{"compound": "triclinic C₄H₁₂O₁₀Sr", "space_group": "P-1", "method": "r2SCAN + SOC", "spin-splitting energy ΔE (VB) [meV]": 0.00, "valence-band spin-splitting strength α_v [eV Å]": 0.00, "spin splitting of the conduction band [meV]": 0.00, "conduction-band spin-splitting constant α [eV Å]": 0.00}